First-principles data

compound & symmetry & functional & mean atomic volume [Å³/atom] \\
\hline
KInOSe & Pmm2, No. 25 & PBE+D3(BJ) & 25.9 \\